First-principles data

| formula | symmetry | method | result |
|---|---|---|---|
| Pd2La3Ge7 | P2/m, No. 10 | r²SCAN | La-5d N(E_F) per eV per La atom 0.39; La-4f N(E_F) per eV per La atom 0.089; Pd-4d N(E_F) per eV per Pd atom 0.16; Ge-4s N(E_F) per eV per Ge atom 0.043; Ge-4p N(E_F) per eV per Ge atom 0.27 |
| ZnCuYGe2 | I-4m2, No. 119 | r²SCAN | EFG tensor eigenvalue V_zz for Zn -1.54 ×10²¹ V/m²; asymmetry parameter of the electric field gradient at Zn 0.00; Zn quadrupolar coupling magnitude 4.53 MHz; frequency of the uppermost Zn NQR line 1.36 MHz; EFG tensor eigenvalue V_zz for Ge 8.04 ×10²¹ V/m²; asymmetry parameter of the electric field gradient at Ge 0.26 |
| SrCa2Al2Ge2 | Immm | r²SCAN | EFG tensor eigenvalue V_zz for Ge 0.79 ×10²¹ V/m²; asymmetry parameter of the electric field gradient at Ge 0.03; Ge quadrupolar coupling magnitude 3.74 MHz; frequency of the uppermost Ge NQR line 0.623 MHz |
| TaRbB2O6 | Pmn2_1, No. 31 | r²SCAN | O 2p orbital occupancy per atom 4.9; oxygen 2p band centre (filled states only, valence band top at zero) -2.66 eV |
| Ga4Pd2RhCa | R-3m, No. 166 | r²SCAN | interband part of Im ε(ω) at a photon energy of 3 eV 9.1; interband part of Im ε(ω) at a photon energy of 5 eV 7.0 |
| IrRhLaAs2 | P4/nmm, No. 129 | r²SCAN | mean Bader charge on lanthanum atoms 1.61 e; mean Bader charge on rhodium atoms -0.40 e; mean Bader charge on iridium atoms -0.82 e; mean Bader charge on arsenic atoms -0.20 e |
| La2Zn4GeSi3 | P-4m2 | r²SCAN | electronic DOS at the Fermi energy 0.26 per eV per atom |
| CmRuCu | Imma, No. 74 | r²SCAN | Cu quadrupolar coupling magnitude 29.1 MHz; frequency of the uppermost Cu NQR line 14.6 MHz |
| Sn6CaSr | P4/mmm, No. 123 | r²SCAN | electronic DOS at the Fermi energy 0.24 per eV per atom |
| Ti2O | Cmcm, No. 63 | r²SCAN | C11 377 GPa; C12 138 GPa; C13 74.7 GPa; C22 371 GPa; C23 115 GPa; C33 302 GPa |
| Ru3Ti2Hf | P4/mmm, No. 123 | r²SCAN | electronic DOS at the Fermi energy 0.22 per eV per atom |
| LuAgSi | P-62m | r²SCAN | average Bader volume per Lu atom 14.9 Å³; average Bader volume per Ag atom 20.0 Å³; average Bader volume per Si atom 21.7 Å³ |